Simulation summary

Compound, Space group, Theory, Remark, Formation energy [eV per atom]
trigonal In3P2As, "P3m1, No. 156", PBE+D3(BJ), -, -0.20
trigonal Cu2Co3, "P-3m1, No. 164", DFT (PBE), -, 0.56
triclinic Sr4VMo2O12, "P-1, No. 2", PBE+U, -, -2.79
Ru4Ge3Si, R3, AM05, doubtful: it includes the strain energy of another functional's geometry, -0.38
NiPtAgAl, P4mm, WC, doubtful: it includes the strain energy of another functional's geometry, -0.25
rhombohedral BaAu4S6, "R-3m, No. 166", DFT (LDA), -, -0.29
Pt4SiGe3, Pm, PET-OMat-S (machine-learned potential), -, -0.35
Ba2P, R-3m, PET-OMAD-S (machine-learned potential), doubtful: it includes the strain energy of another functional's geometry, -0.82